Computed values

GaTi4GeN2 [P-6m2] by PET-OMat-S (machine-learned potential) -> shear modulus (Hill average) 90.65 GPa, Young's modulus (Hill average) 227.0 GPa, elastic constant C11 256.1 GPa, elastic constant C12 85.97 GPa, elastic constant C13 111.7 GPa, elastic constant C33 241.6 GPa
TiAl3-type Ga3Nb, under uniaxial strain of +0.8% in the [001] direction by HSEsol (remark: without LO-TO splitting) -> highest zone-center phonon 259 cm-1